DFT results

- KLaO2 in P63/mmc, hexagonal: optPBE-vdW mean electron effective mass 0.54 m_e
- Ga4Al2BSb7 in R3m, rhombohedral: PBEsol elastic Debye temperature 272.0 K
- Sr2SnSe3 in P-3m1, trigonal: PBEsol lattice constant a 4.339 Å, lattice constant c 10.66 Å, density 5.073 g/cm³, mean distance to the nearest neighbour 3.062 Å
- strontiofluorite (SrF2), relaxed from Pnma: RPA@r2SCAN formation energy -4.2 eV/atom; vs expt.: formation enthalpy -1216.3 kJ/mol (298 K)
- YZrP2 in P4/mmm, tetragonal: PBEsol resistivity times mean free path, ρλ (mean over directions) 14.28 10⁻¹⁶ Ω m², resistivity times mean free path, ρλ (in the basal plane) 14.85 10⁻¹⁶ Ω m², resistivity times mean free path, ρλ (along c) 13.26 10⁻¹⁶ Ω m², Poisson's ratio (Hill average) 0.239, longitudinal speed of sound in a polycrystal 6.516 km/s, transverse speed of sound in a polycrystal 3.814 km/s
- NaSbSe2 in R-3m, rhombohedral: HSE06 calculated smallest direct gap 1.456 eV; vs expt.: NaSbSe2 (Fm-3m): band gap 1.3 eV (298 K, approximate)
- AgAl3As2Te2 in P-4m2, tetragonal, (100) in-plane biaxial strain of +0.8%: PBEsol (remark: without LO-TO splitting) highest zone-center phonon frequency 366 cm-1
- V2Ga3 in C2/m: r2SCAN density 7.243 g/cm³, mean distance to the nearest neighbour 2.603 Å, lattice constant a 9.070 Å, lattice constant b 3.399 Å, lattice constant c 6.312 Å, β of the conventional cell 132.9 °